Computed values

NdBiOS2 in P4/nmm | r2SCAN | ΔHf -1.89 eV atom⁻¹
BaNi2Si2 in I4/mmm, (105) face, spin-unpolarized | r2SCAN+rVV10 (remark: perhaps lowered by a distortion) | surface energy σ 1.17 J/m2
Ir3P2 in P-4m2, (101) face | r2SCAN | surface energy σ 1.16 J/m2
B2BaRh2 in I4/mmm | PBE | D_calc 6.86 g cm⁻³ | E_hull (compound itself excluded from the hull) -43 meV per atom | crystal binding energy relative to isolated atoms 5.66 eV atom⁻¹ | density of states at the Fermi level 0.23 per eV per atom
Li2SiO3 in Cmc21 | r2SCAN | modulus of elasticity in shear 55 GPa | E 135 GPa
Ba in a 10 nm thick Ga20In16N36 layer | VASP (PBE+U) | defect level position above Ev 1.021 eV | capture barrier for electrons 0.0597 eV | log₁₀ τ_SRH -9.36 s | internal quantum efficiency under 1000 A/cm² injection 1.12 %
Ag2LaSi2 in I4/mmm, (103) face | PBE | surface energy σ 1.03 J/m2
LaNi2ThN4 in I-42m | r2SCAN | net spin moment 0.13 μB/atom